Computed values

[r²SCAN+rVV10] Si(100)-(2×1) slab fully H-capped at the dimers, one H per dimer atom, etch step (*Si)2(*SiH)SiF + HCl(g) → (*Si)(*SiH)SiClF + *SiH (HCl breaking the Si-Si back bond), 1.18 nm² cell: Si-Cl distance at the transition state (a bond that the reaction forms) = 2.83 Å, Si-H distance at the transition state (a bond that the reaction forms) = 1.70 Å, Cl-H distance at the transition state (a bond that the reaction breaks) = 1.83 Å, Si-Si distance at the transition state (a bond that the reaction breaks) = 2.73 Å, lower bound on the transition state's imaginary frequency = 433 cm-1